Calculated properties

At the PET-OMat-S (machine-learned potential) level, SrBa4Te5 in No. 139 shows a lowest optical-branch frequency at the BZ center (negative for an imaginary mode) of 25.59 cm^-1.

At the r²SCAN+D3(BJ) level, BiGaO3 in R-3 shows a lowest optical-branch frequency at the BZ center (negative for an imaginary mode) of 104.6 cm^-1.

At the DFT (PBEsol) level, VHfTa2N4 in No. 99 shows a lowest optical-branch frequency at the BZ center (negative for an imaginary mode) of 53.22 cm^-1.

At the PET-OMat-S (machine-learned potential) level, Ti4Ga3Si5 in Cm shows a lowest optical-branch frequency at the BZ center (negative for an imaginary mode) of 109.4 cm^-1.

According to r²SCAN+D3(BJ), GaIn3Se3S in No. 8 (P = 6 GPa) has a lowest optical-branch frequency at the BZ center (negative for an imaginary mode) of 44.58 cm^-1.

At the DFT (PBEsol) level, Zr3Si3N8 in R-3m shows a lowest optical-branch frequency at the BZ center (negative for an imaginary mode) of 119.5 cm^-1.

At the MEAM (force field) level, AlPt3 in No. 221 (-3.6% (001) biaxial strain) shows a lowest optical-branch frequency at the BZ center (negative for an imaginary mode) of 118.2 cm^-1.

At the DFT (PBEsol) level, beta-Nb2N shows a lowest optical-branch frequency at the BZ center (negative for an imaginary mode) of 154.6 cm^-1.

At the PET-OMat-S (machine-learned potential) level, CdHg2ZnS4 in Cm (-1.5% uniaxial strain along [100]) shows a lowest optical-branch frequency at the BZ center (negative for an imaginary mode) of 22.85 cm^-1.

At the PET-OMat-S (machine-learned potential) level, FeCaSrBaO5 in No. 44 (P = 2 GPa) shows a lowest optical-branch frequency at the BZ center (negative for an imaginary mode) of 78.64 cm^-1.

According to DFT (PBEsol), MoP in No. 187 (+1% (11-20) biaxial strain) has a lowest optical-branch frequency at the BZ center (negative for an imaginary mode) of 400.3 cm^-1, a dimensionless electron–phonon coupling λel-ph of 0.276 and an electron MFP at room temperature of 10.72 nm.

According to BEEF-vdW, AuCs2Br in No. 123 has a lowest optical-branch frequency at the BZ center (negative for an imaginary mode) of 31.41 cm^-1.

According to HSE12, W2NbTa3 in No. 123 has a lowest optical-branch frequency at the BZ center (negative for an imaginary mode) of 50.53 cm^-1.

According to DFT (PBEsol), delta′-NbN in No. 194 (+1.6% strain along the [0001] axis, no transverse cell relaxation) has a lowest optical-branch frequency at the BZ center (negative for an imaginary mode) of 175.3 cm^-1, an e-ph resistivity at room temperature (I ∥ ab) of 18.26 uOhm cm, a phonon-limited electrical resistivity ρc at room temperature of 14.54 uOhm cm, a dimensionless electron–phonon coupling λel-ph of 0.183 and an electron MFP at room temperature of 14.82 nm. As measured, unstrained NbN (fcc, Fm-3m) has a resistivity of 78 μΩ cm. As measured, unstrained NbN (phase not stated) has a resistivity of 78 μΩ cm and an electron–phonon coupling constant of 0.95 (femtosecond pump-probe reflectivity).

At the r2SCAN meta-GGA level, Ir2EuGe2 in No. 139 shows a lowest optical-branch frequency at the BZ center (negative for an imaginary mode) of 99.75 cm^-1.

According to PET-OMat-S (machine-learned potential), Y3IrZn2Al3 in P-62m has a lowest optical-branch frequency at the BZ center (negative for an imaginary mode) of 92.28 cm^-1.

At the r2SCAN meta-GGA level, HgCd3S2Te2 in No. 156 (under uniaxial strain of +1% in the [0001] direction) shows a lowest optical-branch frequency at the BZ center (negative for an imaginary mode) of 19.20 cm^-1.

At the DFT (PBEsol) level, hexagonal GaN (shear strain of +6.75% between the [1-100] and [11-20] directions) shows a lowest optical-branch frequency at the BZ center (negative for an imaginary mode) of 132.6 cm^-1.

At the PET-OMAD-S (machine-learned potential) level, HfY2Mg3 in No. 123 shows a lowest optical-branch frequency at the BZ center (negative for an imaginary mode) of 80.04 cm^-1.

According to HSE06 hybrid DFT, In2AuPd in No. 123 (P = 15 GPa) has a lowest optical-branch frequency at the BZ center (negative for an imaginary mode) of 80.64 cm^-1.

At the DFT (PBEsol) level, Ti2CuPd5 in I4/mmm (-2.4% biaxial strain in the (001) plane) shows a lowest optical-branch frequency at the BZ center (negative for an imaginary mode) of 84.59 cm^-1.

At the DFT (PBEsol) level, In2Au3AgPd6 in No. 8 shows a lowest optical-branch frequency at the BZ center (negative for an imaginary mode) of 60.77 cm^-1.

At the PET-OMat-S (machine-learned potential) level, Zn6SeTe5 in No. 115 shows a lowest optical-branch frequency at the BZ center (negative for an imaginary mode) of 35.53 cm^-1.

At the r2SCAN meta-GGA level, IrLaH6 in No. 166 ((11-20) in-plane biaxial strain of +2.4%, no out-of-plane cell relaxation) shows a lowest optical-branch frequency at the BZ center (negative for an imaginary mode) of 54.81 cm^-1, an average high-frequency dielectric constant of 5.979 and a polarization-averaged long-wavelength refractive index of 2.445.